Computed values

compound, space group, case, theory, theoretical E_g [eV], experiment
tetragonal BaIn4Ge2Si, "P4/mmm, No. 123", -, HSE06 hybrid DFT, 0.00, -
rhombohedral RbLi2AsBr6, "R-3, No. 148", -, r2SCAN0, 4.80, -
SiGeCl4, Pmn21, +1% biaxial strain in the (100) plane, HISS, 3.23, -
tetragonal Zr8FeNiCo2, "P422, No. 89", -, r2SCAN meta-GGA, 0.00, -
Ca3N2, R-3c, -, HSE06 hybrid DFT, 1.72, "Ca3N2 (α, anti-bixbyite, Ia-3): band gap = 1.55 eV"
rhombohedral YCd2PO6, "R-3, No. 148", -, HISS, 4.76, -
tetragonal ZrAuGe2, "P4/nmm, No. 129", in the ZrCuGe2 lattice, HSE12s, 0.00, -
monoclinic NaLi2AgSr2S4, "Cm, No. 8", -, DFT-LDA, 2.06, -
orthorhombic CdB2O4, "Cccm, No. 66", -, DFT-LDA, 2.92, -
tetragonal Ru2GeSn, "P4/mmm, No. 123", -, optB86b-vdW, 0.00, -
trigonal HfSn3S3Se5, "P3m1, No. 156", +1.5% axial strain along [11-20] at fixed cross-section, HSE06+D3(BJ), 1.10, -
cubic SrCaZnGa, "F-43m, No. 216", -, DFT (PBEsol), 0.00, -
orthorhombic Sc3GaN4, "Cmmm, No. 65", -1% biaxial strain parallel to (010), r2SCAN meta-GGA, 0.89, -
tetragonal NbMoRhAl, "P4mm, No. 99", -, HSE06 hybrid DFT, 0.00, -
trigonal Ga4P3As, "P3m1, No. 156", "+1% (11-20) biaxial strain, out-of-plane dimension fixed", PBEsol+D3(BJ), 0.95, "GaP0.75As0.25 (alloy, F-43m): band gap = 2.12 eV (300 K, indirect, single-crystal epitaxial film, optical measurement)"
triclinic NaLi3Zn2Ge2Se8, "P1, No. 1", -, HSE06 hybrid DFT, 2.85, -